DFT results

When Ti adlayer on the Si-terminated C54 TiSi2(111) surface (in-plane cell area 1.36 nm²) is calculated with rev-vdW-DF2 (remark: not checked against measurements; the surface itself rearranges; at best metastable in rev-vdW-DF2; lies above a mixture of thinner and denser layers in rev-vdW-DF2; may be far too high, as forms that rebuild the surface were set aside), the E_f per adsorbate at 8.8 nm⁻² (average, referenced to bulk Ti) is -0.03 eV.
When a Ga atom (bonded to 4 O; 3.16 Å from the defect) at an O vacancy holding one H (charge -1; as H on metal; the missing O was bonded to 3 In; nearest metals In at 1.6 Å, In at 1.9 Å, In at 2.1 Å, Zn at 3.0 Å and Zn at 3.3 Å) in low-density non-crystalline InGaZnO4 (mass density 4.75 g/cm³) is calculated with DFT-r2SCAN (remark: such values missed their lab check; a learned potential made the glass; it may ionize in a larger cell; metals trap two of the electrons, and in HSE06 such forms are almost never as stable as charge +1), the ⁷¹Ga C_Q is -17.5 MHz and the asymmetry parameter of the nuclear quadrupole interaction is 0.80.
We ran DFT-HSE06 on Cu on Hf's site in monoclinic HfO2 (space group P21/c) (charge -2, spin 1/2, about C1 symmetry, nucleus: O with 1 Cu at 1.93 Å and 2 Hf at 2.01 to 2.08 Å, 1.93 Å from the atom with the most spin) and found that its Np↑ − Np↓ in the atom's PAW sphere is 0.055 electrons.
We ran optB88-vdW//r2SCAN+rVV10 on an inhibitor layer of (diethylamino)trimethylsilane (bound by SiMe3(NEt2) → SiC7H18N* + ½ H2) on bare Ru(0001) (1.57 nm² cell) (remark: r2SCAN+rVV10 missed its lab check on layers' densities and losses; a molecule has in effect broken) and found that its coverage-dependent reaction energy per added molecule (0 to 0.6 molecules per nm²) is -1.28 eV and its coverage-dependent reaction energy per added molecule (0.6 to 1.3 molecules per nm²) is -0.71 eV.
When anatase-type TiO2 with C occupying 1 of the Ti sites in 8 formula units (SG P1, stress = 0) is calculated with r2SCAN+rVV10 (remark: not checked against measurements), the oxygen character of the valence-band-edge states is 0.95, the titanium character of the valence-band-edge states is 0.05 and the titanium character of the conduction-band-edge states is 0.97.
When the gas-phase ion-pair formation e⁻ + Mo(CO)4(NMe3) → Mo(CO)3(NMe3)⁻ + CO⁺ + e⁻ is calculated with r2SCAN-D4//ωB97X-D3(BJ) (remark: not checked against measurements), the thermochemical threshold at 0 K is 14.71 eV.
When a Si dangling bond back-bonded to three Si atoms near the HfSiO4/Si(001) interface (0.5 Å into the Si from interface 2, the lower (001) face of Si against HfSiO4, total charge 0, reaction: Si-H → bare Si + H in a nearby bond) is calculated with HSE06 + transition-state theory with a kT/h prefactor (remark: one path at one site in one model; this method missed its lab check), the log₁₀ of the forward reaction rate (s⁻¹) including zero-point energy at 125 °C is -18.1, the log₁₀ of the forward reaction rate (s⁻¹) including zero-point energy at 400 °C is -5.2, the log10 k_−1 (k_−1 in s⁻¹, reverse step, ZPE-corrected) at 125 °C is 6.1 and the log10 k_−1 (k_−1 in s⁻¹, reverse step, ZPE-corrected) at 400 °C is 9.1.
We ran rev-vdW-DF2//r2SCAN+rVV10 on the reaction Sc* + F* + HCl(g) → ScCl* + HF(g) at a top Sc atom (originally bonded to 6 F) on ScF3(100) surface at a six-coordinate site (surface area of 1.62 nm² per cell) (remark: not checked against measurements) and found that its energy change on ligand uptake is 0.13 eV.